Computed values

NaSr₄B₃N₆ in Im3̄m, #229, B(N)⁰, 28-atom cell, from the pure elements by r2SCAN => formation energy 5.36 eV
ScAlAs₂S₈ in P4̄, #81 by HSE06 => conduction-band effective mass 0.72 m0
LaNiCuGa in R3m, #160, Au(Ni), 1 in 8 by PBEsol => ΔE_sub -0.12 eV
AuAsTe₄(010) surface in C2/m, #12, 4.2 Å film by MGGAC => calculated energy gap 0.00 eV
AlIn₂Si₃C₃N₃ in P31m, #157 by HSE06 => conduction-band effective mass 0.30 m0
Cd₇ZnS₆Se₂ in P3m1, #156, Vac(S)⁰ (site 6 of 6), 48-atom cell, from the pure elements by rev-vdW-DF2 (remark: doubtful: it includes the strain energy of another functional's geometry) => formation energy 2.49 eV
Zr₄VCN₄ in I4mm, #107 by HSE06 => DOS within ~0.2 eV of E_F 0.215 states/eV per atom, spin polarization near the Fermi level 9.41 %, maximum atom-resolved spin moment 2.052 Bohr magnetons
cupric molybdate-III by LDA (remark: not the ground state) => maximum atom-resolved spin moment 0.589 Bohr magnetons
ordered GaP₀.₂₅As₀.₇₅ in Pm, #6, Ge(As) (site 5 of 6), 1 in 12 by r2SCAN => ΔE_sub 1.43 eV
orthorhombic lanthanum yttriate, Ca(Y), 1 in 8 by DD-PBE0 (remark: doubtful: the run may have ended in a false, metastable or unconverged electronic or spin state) => maximum atom-resolved spin moment 0.232 Bohr magnetons
In₅SnSbAs₂Te in P1, #1 by HSE06 (remark: doubtful: it includes the strain energy of another functional's geometry) => energy relative to the composition-weighted average of In₅SnSb₃Te and In₅SnAs₃Te in their P1 forms 3.485 meV atom⁻¹
La2Au4GaSi3 in P-4m2, Ge substituting for Si (4-fold site), 1 in 12 by r2SCAN => a 4.387 Å, unit cell dimension c 10.39 Å, average of the 4 shortest interatomic distances from the doping site 2.655 Å, relative change in mean atomic volume 0.397 %